Computed values

Compound  Space group  Case  Theory  Remark  Result
wurtz-stannite SnCdAg2S4  -  n-type conduction  r²SCAN with spin–orbit coupling  The undoped crystal's own electrons and holes change the coefficient by 10 μV/K or more up to 10¹⁸ per cm³ at 900 K, and the second set's often at heavier doping and lower temperature too. Those values hang on the gap, and on giving electrons and holes the same relaxation time. r2SCAN usually makes a gap too narrow. HSE06 gives these bands a gap of 1.41 eV  thermoelectric power (TEP) at 600 K with doping of 1e+18 per cubic centimetre -343 μV K⁻¹; thermoelectric power (TEP) at 600 K with doping of 1e+19 per cubic centimetre -163 μV K⁻¹; thermoelectric power (TEP) at 600 K with doping of 1e+20 per cubic centimetre -54 μV K⁻¹
half-Heusler BiMgLi  -  temperature: 300 K  r²SCAN+rVV10  -  cubic anharmonic force as a percentage of the harmonic force at classical thermal displacements 24; four-phonon percentage of the total scattering rate of heat-carrying phonons 10; percent of lattice heat conduction due to interband phonon tunneling 1
tetragonal ZrSnO4 (zirconium tin oxide)  I41/a, tetragonal  n-type conduction  r²SCAN with spin–orbit coupling  -  thermoelectric power (TEP) at 600 K with doping of 1e+18 per cubic centimetre -501 μV K⁻¹; thermoelectric power (TEP) at 600 K with doping of 1e+19 per cubic centimetre -306 μV K⁻¹; thermoelectric power (TEP) at 600 K with doping of 1e+20 per cubic centimetre -133 μV K⁻¹; thermoelectric power (TEP) at 600 K with doping of 1e+21 per cubic centimetre -76 μV K⁻¹
NZP-type BaZr4P6O24  -  -  r2SCAN meta-GGA  -  strongest infrared line wavenumber 985 cm⁻¹; intensity of the strongest infrared line 11222 km/mol; total IR intensity 42197 km/mol; largest ω_LO among the polar modes 1236 cm⁻¹
Y3Mg3Pt2Cu  P-62m  -  PBEsol with spin–orbit coupling  -  ħω_p 3.4 eV; root mean square electron velocity on the Fermi surface 0.34 ×10⁶ m/s; density of states at the Fermi level for both spins 0.76 per eV per atom; λ 0.42; transport electron-phonon coupling constant 0.43; phonon energy ħω where cumulative λ_tr(ω) reaches λ_tr/2 13 meV
monoclinic ZrCu2Te2Se  C2/m, monoclinic  -  r²SCAN with spin–orbit coupling  The undoped crystal's own electrons and holes change the coefficient by 10 μV/K or more up to 10¹⁸ per cm³ at 300 K, up to 10¹⁹ at 600 K and up to 10²⁰ at 900 K, and the second set's often at heavier doping and lower temperature too. Those values hang on the gap, and on giving electrons and holes the same relaxation time. r2SCAN usually makes a gap too narrow. HSE06 gives these bands a gap of 0.60 eV  undoped electrical conductivity over relaxation time at 300 K 0.019 ×10¹⁸ per Ω m s; undoped electrical conductivity over relaxation time at 600 K 0.51 ×10¹⁸ per Ω m s; undoped electrical conductivity over relaxation time at 900 K 1.8 ×10¹⁸ per Ω m s
monoclinic Ba2TaN3 (barium tantalum nitride)  C2/c, monoclinic  temperature: 300 K  r2SCAN meta-GGA  -  frequency at which the normalised accumulated lattice thermal conductivity for 100 nm crystallites reaches 50% 47 cm⁻¹; frequency at which the normalised accumulated lattice thermal conductivity for 100 nm crystallites reaches 90% 351 cm⁻¹
monoclinic SmLiP4O12  C2/c, monoclinic  -  r2SCAN meta-GGA  without LO-TO splitting  highest Γ-point phonon frequency 1319 cm⁻¹